DFT results

Q: What does PET-OMAD-S+D3(BJ) (machine-learned potential) give for zinc metasilicate (ZnSiO$_{3}$) in R3c?
A: The wavenumber of the lowest-lying optical phonon at the Brillouin zone centre (negative if imaginary) is 109.8 cm-1, the average lattice thermal conductivity at 300 K is 9.440 W/mK, the lattice thermal conductivity perpendicular to the c axis at 300 K is 9.104 W/mK, the c-axis lattice thermal conductivity at 300 K is 10.11 W/mK and the orientation-averaged phonon thermal conductivity at 300 K for isotopically pure material is 9.611 W/mK.

Q: What does HSE06 give for pyrite-type magnesium dioxide (under biaxial strain of -4.5% in the (001) plane)?
A: The wavenumber of the lowest-lying optical phonon at the Brillouin zone centre (negative if imaginary) is 208.9 cm-1.

Q: What does PBEsol give for Ga1 Pd1 V1 in P$\bar{6}$2m?
A: The wavenumber of the lowest-lying optical phonon at the Brillouin zone centre (negative if imaginary) is 74.76 cm-1.

Task: estimate the r2SCAN result for Cr1 Mg1 O6 Te1 in P312.
Answer: wavenumber of the lowest-lying optical phonon at the Brillouin zone centre (negative if imaginary) -62.56 cm-1

Task: estimate the PBEsol result for Cu2 O2 Sn1 in C2/c.
Answer: wavenumber of the lowest-lying optical phonon at the Brillouin zone centre (negative if imaginary) 34.59 cm-1

Q: What does PBEsol give for C3 N1 Sc5 in P6$_{3}$mc (remark: doubtful: differences from other cells or methods may come from unequal k-meshes, smearings or other settings)?
A: The wavenumber of the lowest-lying optical phonon at the Brillouin zone centre (negative if imaginary) is 34.51 cm-1.

Task: estimate the PET-OMAD-S+D3(BJ) (machine-learned potential) result for Al1 N5 Sc2 Y2 in R3m (uniaxial [1$\bar{1}$00] strain of -1%).
Answer: wavenumber of the lowest-lying optical phonon at the Brillouin zone centre (negative if imaginary) 107.0 cm-1

Task: estimate the PET-MAD-S 1.6+D3(BJ) (machine-learned potential) result for Ga1 I6 In1 in C2.
Answer: wavenumber of the lowest-lying optical phonon at the Brillouin zone centre (negative if imaginary) 44.76 cm-1

Task: estimate the PBEsol+D3(BJ)+SOC result for RbCsMgBrCl3 in I4mm (+1% biaxial strain in the (001) plane).
Answer: wavenumber of the lowest-lying optical phonon at the Brillouin zone centre (negative if imaginary) 48.03 cm-1

Task: estimate the HSE06 result for Cu2 In1 Mg1 Zr8 in I4/mmm.
Answer: wavenumber of the lowest-lying optical phonon at the Brillouin zone centre (negative if imaginary) 73.83 cm-1

Q: What does r²SCAN+D4 give for CuPS3 in P42/mnm (at 8 GPa)?
A: The wavenumber of the lowest-lying optical phonon at the Brillouin zone centre (negative if imaginary) is 47.81 cm-1, the direction-averaged optical dielectric constant is 8.096 and the n$_{∞}$ (orientational average) is 2.845.

Q: What does PET-OMat-S (machine-learned potential) give for Co2 Fe1 Ga1 in P4/mmm (using the Co$_{2}$FeAl cell parameters)?
A: The wavenumber of the lowest-lying optical phonon at the Brillouin zone centre (negative if imaginary) is 121.8 cm-1.